Computed values

When the (11-23) ordered Ba0.75Ca0.25Si2 surface (R32) is calculated with r2SCAN meta-GGA, the γ_surf is 0.8 J/m².
We ran DFT (PBEsol) on the (001) Ti2CoO5 surface (Cmcm) and found that its γ_surf is 0.8 J/m².
We ran r2SCAN+rVV10 on the (001) CuBa2O3 surface (Immm) and found that its γ_surf is 0.6 J/m².
When the (11-20) MnBiCsCl6 surface (P312) is calculated with r2SCAN+U+rVV10, the γ_surf is 0.3 J/m².
When the (130) ordered Mg0.2Zn0.8Te surface (I-4) is calculated with r2SCAN+rVV10, the γ_surf is 0.5 J/m².
When the (100) α-As2Te3 surface is calculated with r2SCAN+rVV10, the γ_surf is 0.2 J/m².
When the (111) VCs2Cl6 surface (Fm-3m) is calculated with r2SCAN meta-GGA, the γ_surf is 0.1 J/m².
We ran r2SCAN meta-GGA on the (112) surface of Ge2SiS6 (Ibam) (remark: perhaps lowered by a distortion) and found that its γ_surf is 0.4 J/m².
We ran r2SCAN+U on the (11-1) NiZnP4O12 surface (C2/c) and found that its γ_surf is 0.7 J/m².
When the (114) CdSiBi2 surface (I-42d) is calculated with r2SCAN+rVV10, the γ_surf is 0.5 J/m².
We ran r2SCAN meta-GGA on the (010) surface of Sn3SiO8 (Immm) and found that its γ_surf is 1.3 J/m².
We ran r2SCAN meta-GGA on the (13-2) La2Sr2O5 surface (C2/c) and found that its γ_surf is 0.8 J/m².